Simulation summary

orthorhombic CuTaTe3 (No. 62) | r²SCAN+rVV10 | Fermi-level DOS including spin-orbit effects 0.14 per eV per atom
Ga<sub>5</sub>Ho<sub>3</sub>O<sub>12</sub> (Ia-3d, #230) | r2SCAN meta-GGA | formation energy from the elements -2.85 eV atom⁻¹
Al<sub>3</sub>CuLa<sub>3</sub> (C2/m, #12) | r2SCAN meta-GGA (remark: metallic, and in good metals electrons carry most of the heat) | K/μ 1.89 | longitudinal speed of sound 3.84 km s⁻¹ | transverse sound velocity 2.14 km s⁻¹ | Debye-averaged speed of sound 2.38 km s⁻¹ | Θ<sub>D</sub> 243 K | κ<sub>min</sub> 0.53 W/mK
Ga<sub>4</sub>ZnPd<sub>3</sub>Y<sub>2</sub> (P-4m2, #115) | r2SCAN meta-GGA | calculated bandgap 0.00 eV
Ba3Sr2Bi3 (P63/mcm) | r²SCAN+rVV10 | incompressibility 28 GPa
CoCeK<sub>2</sub>O<sub>4</sub> (I-4, #82) | r²SCAN+U shifted to the HSE06 gap | photon energy at which the direct absorption coefficient reaches 1 μm⁻¹ 2.90 eV | calculated onset–gap separation (E<sub>onset</sub> − E<sub>gap</sub>) 0.13 eV | photon energy at which the direct absorption coefficient reaches 10 μm⁻¹ 3.00 eV | direct absorption coefficient at 589 nm 0.00 per μm | η<sub>max</sub> of an ideal 0.5 μm thick solar cell (direct transitions only) 5.7 %
W<sub>5</sub>N<sub>6</sub> (P6<sub>3</sub>/mcm, #193) | HSE06 hybrid DFT | calculated bandgap 0.00 eV
NbAu2Zn (P4/mmm) | r2SCAN meta-GGA | bare Drude plasma energy 7.11 eV | lowest principal unscreened plasma frequency 5.53 eV | lowest bulk plasmon energy 11.91 eV | plasmonic quality factor −ε<sub>1</sub>/ε<sub>2</sub> at 633 nm 0.24 | solar absorptance of an opaque sample 33 % | luminous transmittance T<sub>lum</sub> for a 10 nm thin film 30 %
Fe<sub>2</sub>MnCr (P4mm, #99) | r2SCAN meta-GGA | abs(C<sub>Q</sub>) for Mn 6.91 MHz | highest ν<sub>NQR</sub>(Mn) 2.07 MHz
MnBa<sub>3</sub>Ge<sub>2</sub>O<sub>8</sub> (P-3m1, #164) | r²SCAN+U | slope of E<sub>g</sub> versus pressure 1.8 meV/GPa | calculated slope of E<sub>g</sub> versus the natural logarithm of volume -0.17 eV | calculated dE_g^dir/d ln V 0.16 eV | volume scaling exponent of the magnetic moment 0.02 | K 91.2 GPa
Nb<sub>3</sub>NpCs<sub>2</sub>O<sub>12</sub> (R-3m, #166) | r2SCAN meta-GGA | electric field gradient V<sub>zz</sub> at Nb 13.6 ×10²¹ V/m² | η<sub>Q</sub>(Nb) 0.13 | abs(C<sub>Q</sub>) for Nb 105 MHz | highest ν<sub>NQR</sub>(Nb) 17.5 MHz
PtCo<sub>2</sub>La<sub>6</sub> (P-31m, #162) | r²SCAN+rVV10 | λ<sub>dip</sub> (reflectance) 580 nm | R<sub>min</sub> at the reflectivity dip 51 %